Task: estimate the ωB97M-V//ωB97X-D3(BJ) result for the gas-phase dissociative ionization e⁻ + GaH(OiPr) → GaH + OiPr⁺ (rearranged) + 2 e⁻ (remark: not checked against measurements).
Answer: reaction threshold energy from thermochemistry at 0 K 7.85 eV

Task: estimate the ωB97M-V//ωB97X-D3(BJ) result for gaseous Hf(NMe2)3 (name: tris(dimethylamido)hafnium) (remark: more diffuse functions might bind the anion more).
Answer: proportion of Hf 5d character in the extra electron's orbital in the optimised anion structure 50 %, proportion of Hf 6s character in the extra electron's orbital in the optimised anion structure 36 %, proportion of the added electron's orbital lying outside the occupied shells of the free atoms at the optimized anion geometry 7 % and √⟨r²⟩ of the excess-electron orbital at the anion's equilibrium structure 2.5 Å

Q: What does PBEsol on r2SCAN geometries give for P on Ru's site at the coherent twin boundary on (10-11) in Ru [P63/mmc] (remark: not checked against measurements)?
A: The segregation energy at the smaller site in the fault plane (negative = bound) is -1.119 eV.

Q: What does HSE06-D3(BJ)//r2SCAN+rVV10 give for the reaction O-H* + SiH3(NiPr2) → O-SiH3* + HNiPr2 (first ligand exchange) on Si(100)-(2×1), with one OH and one H on each dimer, and every OH on the same side of the row (1.18 nm² cell) (remark: its k-points omit Γ, so the gap may be too wide)?
A: The slab LUMO energy relative to vacuum after the reaction step (any gaseous product removed) is -3.30 eV.

Q: What does r2SCAN+rVV10 give for H/a-InGaZnO<sub>4</sub> (3.4 atoms nm⁻² adsorbed on the clean surface) (1.16 nm² cell) (remark: a rebuilt layer, which a real surface needn't reach; one patch of a glass that a learned potential made)?
A: The ⟨q<sub>Bader</sub>⟩, added H, CN_O = 1 is 0.61 e and the average H–O bond length of added H bonded to 1 O is 0.995 Å.

Task: estimate the scalar-relativistic PBE0 result for the iron–arsenic neutral-atom pair in isolation (lowest electronic state found, relative to the separate atoms) (remark: not checked against measurements).
Answer: energy relative to the separated atoms at R = 0.25 Å 8968.1 eV, energy relative to the separated atoms at R = 0.3 Å 5850.9 eV, energy relative to the separated atoms at R = 0.35 Å 4009.4 eV, energy relative to the separated atoms at R = 0.4 Å 2703.4 eV, energy relative to the separated atoms at R = 0.45 Å 1876.2 eV and energy relative to the separated atoms at R = 0.5 Å 1345.4 eV

Task: estimate the r2SCAN-D4//rev-vdW-DF2 result for the sublimation 1/2 Os2(C5HF6N2)2(CO)6(s) → OsC8F6HN2O3(g) (C5HF6N2 has SMILES FC(F)(F)c1cc(C(F)(F)F)[n-]n1) (molecular crystal, space group P-421m, 2 formula units per primitive cell) (remark: the same calculation in rev-vdW-DF2 missed its lab check on differences between like compounds).
Answer: magnitude of the static lattice energy (vibrations neglected) 308.7 kJ/mol and molar enthalpy of sublimation at T = 298 K 299.8 kJ/mol

Task: estimate the PBEsol ΔSCF on r2SCAN+rVV10 geometries result for an F atom (bonded to Hf of the surface) of reacted SiF4 (split into F3Si (on Hf and O) and F (on Hf)) on clean (-111)-oriented monoclinic HfO<sub>2</sub> surface (coverage 0.76 per nm²) (remark: not checked against measurements; other products may be lower).
Answer: F 1s core-electron binding energy shift (ΔCEBE) relative to F bound to Si in an isolated SiF<sub>4</sub> molecule -5.25 eV